First-principles data

We ran r2SCAN meta-GGA on La5Pt2Sb [I4/mcm] and found that its electrons per atom (filled shells, La 5d) is 2.1, its band centre from the Fermi level (filled shells, La 5d) is -2.02 eV, its electrons per atom (filled shells, La 4f) is 0.2, its band centre from the Fermi level (filled shells, La 4f) is -1.92 eV, its electrons per atom (filled shells, Pt 5d) is 8.8 and its band centre from the Fermi level (filled shells, Pt 5d) is -3.59 eV.